Calculated properties

a regular Si-Si bond with added 2 H near the interface of SiO2 on Si(001), 0.2 Å into the amorphous SiO2 from interface 2
functional: r2SCAN
remark: one site in one model; this method missed its lab check
r(Si-H) at charge 0: 1.452 Å
Si-H stretch harmonic vibrational frequency in the 0 charge state: 2437 cm⁻¹
anharmonic ν(Si-H), q = 0: 2388 cm⁻¹
harmonic ω(Si-D) at charge state 0: 1754 cm⁻¹
anharmonic stretch wavenumber of the Si-D bond, charge 0: 1728 cm⁻¹